HSE06+D3(BJ) predicts that a two-dimensional crystal of HfPtSe3Te (C2/m, monoclinic) (1 layer) (remark: doubtful) has a conduction band minimum below the vacuum level of 4.65 eV.
HISS+SOC gives a (10-10)-oriented FrSnAs surface (P63mc, hexagonal) (11.0 Å film) a calculated E_gap of 0.00 eV.
HSE06 hybrid DFT predicts that a (100)-oriented Fr4OCl2 surface (I4/mmm, tetragonal) (5.8 Å film) has a mean nearest-neighbor separation of 2.985 angstrom, a film thickness (nucleus to nucleus) of 3.377 angstrom and a minimum nearest-neighbour distance of 2.658 angstrom.
GAM predicts that the Cr_Mn defect (next to 6 Co and 6 Mn) in MnFe2Co2 (P3m1, trigonal) (25% Cr) (remark: doubtful) has a D(E) averaged from about 0.4 eV below to about 0.4 eV above EF of 1.313 states/eV per atom, a spin polarisation in the vicinity of the Fermi level of -39.09 %, a net spin magnetization integrated over the cell of 40.7 μ_B and a largest on-site spin moment of 2.795 μ_B.
MACE-MPA-0+D3(BJ) (machine-learned potential) predicts that YBiO4 (C2/c, monoclinic) has a Voigt–Reuss–Hill shear modulus of 54.40 GPa, a Young's modulus E in the Hill approximation of 142.7 GPa, a VRH Poisson's ratio of 0.312, a polycrystalline longitudinal sound velocity of 5.176 km s⁻¹, a transverse sound velocity vt of the polycrystalline aggregate of 2.707 km s⁻¹ and a Debye temperature from elastic constants of 378.7 K.
r2SCAN meta-GGA gives BeHg2Te3 (P1, triclinic) an a of 4.416 angstrom, a cell length b of 7.725 angstrom and a c-axis length of 11.74 angstrom.
DFT (PBEsol) predicts that NdTlSe2 (R-3m, rhombohedral) (remark: not the ground state) has a calculated E_gap of 0.00 eV.
r2SCAN+rVV10 gives a (010)-oriented MgY3Pd2CuAl2 surface (Amm2, orthorhombic) (18.5 Å film) a vacuum work function of 3.01 eV.
SCAN+rVV10 predicts that a (110)-oriented Ba2MgAu surface (P4/mmm, tetragonal) (11.4 Å film) has a vacuum work function of 2.49 eV.
r2SCAN meta-GGA gives a (101)-oriented Ti2MoGe2 surface (P4/mbm, tetragonal) (12.3 Å film) a surface energy σ of 2.19 J/m².
PBEsol+SOC gives the As_O defect in cubic double perovskite Sr2AlNbO6 (1 in 24) a net spin magnetization integrated over the cell of 0.999 μ_B, a largest on-site spin moment of 0.304 μ_B and a magnitude of the largest atomic orbital magnetic moment of 0.165 μ_B.
DFT (PBEsol) predicts that Fe12AlGa3 (Imm2, orthorhombic) has a crystallographic density Dx of 8.126 g/cm³, a mean nearest-neighbor separation of 2.470 angstrom, an a of 5.098 angstrom, a cell length b of 8.231 angstrom, a c-axis length of 8.827 angstrom and a mean interatomic distance between gallium and its 12 nearest neighbouring atoms of 2.557 angstrom.